Crystal; Space group; Case; experimental value; Theory; Result
Mo2SeTe3; -; sheet, +1.5% biaxial strain in its plane; -; PBE+D3(BJ); "D(E) averaged from about 0.2 eV below to about 0.2 eV above EF 0.318 states/eV per atom; strain energy 4.705 meV per atom; mean in-plane 2D stress (positive = tensile) 3.118 N/m"
Pb2FeNbO6; P4/mmm; -; PbNb0.5Fe0.5O3 (alloy, rhombohedral perovskite, R3m): density 8.47 g/cm³ (ceramic, 298 K, X-ray density, X-ray diffraction); GGA-PBEsol; "a-axis lattice constant 3.952 angstrom; cell parameter along the c axis 7.920 angstrom; crystal density 8.851 g/cc; average nearest-neighbour interatomic distance 2.105 angstrom; smallest first-neighbour distance of oxygen 1.974 angstrom; maximum distance from O to its first-shell neighbors 1.986 angstrom"